Simulation summary

| formula | case | method | remark | result |
|---|---|---|---|---|
| wurtzite Ga₀.₇₅Sc₀.₂₅N with 2.08% In on the cation sublattice | stress-free, one quasi-random Ga35Sc12InN48 cell | hybrid DFT (HSE06) | this method missed its lab check | calculated bandgap energy (counting any defect levels) 3.54 eV |
| Ce-substituted HfO₂ (monoclinic, P21/c) with a Ce cation fraction of 6.25% | clamped to the polar phase's (001) plane at -3% biaxial strain, in its own lowest orientation, one quasi-random Hf30Ce2O64 cell | r2SCAN+rVV10 | not checked against measurements | calculated bandgap energy (counting any defect levels) 2.68 eV |
| wurtzite GaN with 33.3% Y on the cation sublattice | (0001) film at -3% biaxial strain, one quasi-random Ga32Y16N48 cell, uniform polarization reversal through the layered hexagonal structure | HSE06 on r2SCAN+rVV10 geometries | - | calculated bandgap energy (at the transition state) 2.40 eV |
| tetragonal (P42/nmc) HfO₂ doped with 12.5 at.% Ti (cation basis) | clamped to the polar phase's (111) plane at 0% biaxial strain, in its own lowest orientation, one quasi-random Hf28Ti4O64 cell | DFT (PBEsol) | not checked against measurements; the tetragonal cell is distorted, and is tetragonal only on average | calculated bandgap energy (counting any defect levels) 3.26 eV |
| Er-doped tetragonal (P42/nmc) ZrO₂ with Er on 6.25% of cation sites and compensating vacancies on 1.56% of O sites | clamped to the polar phase's (001) plane at +2% biaxial strain, in its own lowest orientation, one quasi-random Zr30Er2O63 cell | HSE06 on r2SCAN+rVV10 geometries | not checked against measurements; the tetragonal cell is distorted, and is tetragonal only on average; 4f levels left out | calculated bandgap energy (counting any defect levels) 5.59 eV |
| tetragonal (P42/nmc) Hf0.5Zr0.5O2 with Al on 3.12% of the cation sites, Ga on 3.12% of the cation sites and compensating vacancies on 1.56% of the O sites | stress-free, one quasi-random Hf15Zr15AlGaO63 cell | DFT (r2SCAN) | not checked against measurements | calculated bandgap energy (counting any defect levels) 4.63 eV |
| layered hexagonal (held flat) ZnO with uncompensated vacancies on 4.17% of the O sites | stress-free, Zn48O46 cell | HSE06 on r2SCAN+rVV10 geometries | this method missed its lab check | calculated bandgap energy (counting any defect levels) 2.38 eV |
| antipolar orthorhombic (Pbca) HfO2 with Co on 6.25% of the cation sites and compensating vacancies on 3.12% of the O sites | stress-free, one quasi-random Hf30Co2O62 cell | HSE06 on r2SCAN+rVV10 geometries | not checked against measurements | calculated bandgap energy (counting any defect levels) 4.33 eV |